Computed values

Ag2Al (Cmcm) | DFT (r2SCAN) | magnetization M 0.00 μ_B/atom
Zr3N2 (Fddd, No. 70) | DFT (r2SCAN) | magnetization M 0.00 μ_B/atom